Simulation summary

Task: estimate the transition-state theory on rev-vdW-DF2//r2SCAN+rVV10 result for the reaction O-H* + WCl5 → O-WCl4* + HCl (first ligand exchange) on hydroxylated monoclinic HfO2(-111) with 2.3×10¹⁴ cm⁻² terminal and 2.3×10¹⁴ cm⁻² bridging OH groups (lateral cell area of 1.31 nm²) (remark: r2SCAN+rVV10 missed its lab check on barriers; a higher saddle may lie on the way; other bonds change too).
Answer: base-10 logarithm of the rate constant (s⁻¹) at 100 °C, with the adsorbed state as the initial state -4.1, base-10 logarithm of the rate constant (s⁻¹) at 200 °C, with the adsorbed state as the initial state -0.4, base-10 logarithm of the rate constant (s⁻¹) at 300 °C, with the adsorbed state as the initial state 2.0 and base-10 logarithm of the rate constant (s⁻¹) at 400 °C, with the adsorbed state as the initial state 3.7

Task: estimate the LAK on r2SCAN geometries result for an O atom (bonded to 2 In and 1 Ga; 3.48 Å from the defect) at an O vacancy with one H 3.4 Å away (charge -1; as H on metal; the missing O was bonded to 3 In and 1 Ga; the metals nearest to the vacant site are Ga at 1.5 Å, Zn at 1.9 Å, Ga at 2.2 Å, Zn at 3.2 Å and Ga at 3.3 Å) in amorphous InGaZnO4 (a-InGaZnO4) (remark: such values missed their lab check; a learned potential made the glass; metals trap two of the electrons, and in HSE06 such forms are almost never as stable as charge +1).
Answer: oxygen-17 quadrupolar coupling C_Q 5.08 MHz